Within OFR2, intermetallic Ru<sub>2</sub>IrCo<sub>3</sub>Ni<sub>2</sub> in Pmmm (-0.75% biaxial strain in the (001) plane) is found to have a calculated band gap of 0.00 eV.
intermetallic W<sub>5</sub>Ta in P4/mmm (+2% biaxial strain in the (001) plane) was studied in WC, where its calculated band gap equals 0.00 eV.
Within HSE06, CaPdPO6 in P312 (on the lattice of BaPdPO6) is found to have a calculated band gap of 0.00 eV.
Within PBEsol, ZnS (zinc monosulfide) in P6<sub>3</sub>mc is found to have a calculated band gap of 2.09 eV. Measurements on ZnS (sphalerite, F-43m) find a band gap of 3.6 eV (at Γ).
CoIr in P3m1 was studied in PBEsol+SOC, where its calculated band gap equals 0.00 eV.
Within revTPSS, HgMg<sub>2</sub>S<sub>2</sub>Te in P3m1 (+1% uniaxial strain along [0001]) is found to have a calculated band gap of 0.00 eV.
NaLiTa<sub>2</sub>O<sub>6</sub> (sodium lithium tantalum oxide) in R3 (R3 order with 46% unlike pairs) was studied in HISS, where its calculated band gap equals 7.12 eV.
Within r²SCAN, HgF (dimercury difluoride) in I4/mmm (at 0.5 GPa) is found to have a calculated band gap of 1.88 eV.
Cs3RhO4 in I4/mmm was studied in PBEsol+SOC, where its calculated band gap equals 0.00 eV.
Sr2PtAuGa12 in I4/mmm (+3% biaxial strain in the (100) plane, other dimensions held) was studied in HSE06, where its calculated band gap equals 0.00 eV.
Ti<sub>6</sub>Al<sub>2</sub>C (titanium aluminum carbide) in Fm-3m was studied in r²SCAN, where its calculated band gap equals 0.00 eV.
orthorhombic MgPb2SbP in #36 was studied in HSE06, where its calculated band gap equals 0.59 eV.
Within r²SCAN, Pb4Sn3Se2Te5 in R3m (remark: doubtful: the cell may not be fully relaxed) is found to have a calculated band gap of 0.47 eV.
In<sub>2</sub>Se<sub>5</sub> (indium selenide) in Cc (-1% uniaxial strain along [100]) was studied in HSE06+D3(BJ), where its calculated band gap equals 1.96 eV.
MgYCu2 in P63/mmc (at 20 GPa) was studied in r²SCAN, where its calculated band gap equals 0.00 eV.
Cd<sub>2</sub>Hg<sub>2</sub>SSe<sub>3</sub> in R3m was studied in WC, where its calculated band gap equals 0.00 eV.
Within rev-vdW-DF2, HfWS<sub>4</sub> (hafnium tungsten sulfide) in C2/m (on the lattice of HfTiS4) is found to have a calculated band gap of 0.00 eV.
CaAg<sub>2</sub>S<sub>2</sub> (calcium silver sulfide) in P-3m1 was studied in evGW@r2SCAN, where its calculated band gap equals 2.13 eV.
intermetallic Hf<sub>3</sub>FeCu in Fmmm was studied in SOGGA, where its calculated band gap equals 0.00 eV.
Ba2H3Br in P-3m1 was studied in GLLB-SC, where its calculated band gap equals 4.78 eV.
Within PBEsol+D3(BJ), antiperovskite Ba<sub>3</sub>SnO in Pm-3m is found to have a calculated band gap of 0.00 eV.
Within HSE06+D3, C6F4I2 in P21/c (at 2 GPa) is found to have a calculated band gap of 4.03 eV.
Within v2-sregTM, YPd<sub>5</sub>Se (yttrium palladium selenide) in P4/mmm is found to have a calculated band gap of 0.00 eV.
PtBr<sub>3</sub> (platinum(III) bromide) in P321 was studied in mBEEF, where its calculated band gap equals 0.00 eV.
Within LDA, intermetallic Co<sub>2</sub>Cu<sub>3</sub>Al<sub>3</sub> in Pmmm is found to have a calculated band gap of 0.00 eV.
intermetallic SrAg<sub>2</sub>Al<sub>3</sub> in P6/mmm was studied in PBEsol, where its calculated band gap equals 0.00 eV.
Within SCAN0, Cd<sub>2</sub>Mg<sub>8</sub>Se<sub>3</sub>STe<sub>6</sub> in Pm is found to have a calculated band gap of 2.81 eV.
Within optB88-vdW, CaTlInPbCl<sub>6</sub> in R3 is found to have a calculated band gap of 3.58 eV.
Within r2SCANh, LiCu<sub>2</sub>SbSe<sub>4</sub> in I-42m is found to have a calculated band gap of 0.75 eV.
CsTiS<sub>2</sub> (cesium titanium sulfide) in R3m was studied in PBEsol+DMFT, where its calculated band gap equals 0.00 eV.
Within HSE06, Li<sub>2</sub>Lu<sub>2</sub>Pd<sub>2</sub>SnSi in R3m is found to have a calculated band gap of 0.55 eV.
Within GW (G₀W₀@PBEsol), InAl<sub>5</sub>P<sub>2</sub>Sb<sub>4</sub> in Cm is found to have a calculated band gap of 0.92 eV.